Compound, Space group, Method, Lattice energy UL [kJ/mol]
HgBr2, Cmc21, rev-vdW-DF2, 78.6